{"compound": "CuSbAsO6", "space_group": "C2/c", "method": "r²SCAN+U", "average spin moment ms per Cu site including the moments it induces [μ_B]": 1}
{"compound": "BaScF6", "space_group": "R-3m", "method": "r2SCAN meta-GGA", "average spin moment ms per F site including the moments it induces [μ_B]": 0.17}
{"compound": "Mg2CrTa2O8", "space_group": "P-1", "method": "r2SCAN meta-GGA", "average spin moment ms per Cr site including the moments it induces [μ_B]": 3.97}
{"compound": "CsGdMgS3", "space_group": "Cmcm", "method": "r²SCAN+rVV10", "average spin moment ms per Gd site including the moments it induces [μ_B]": 7}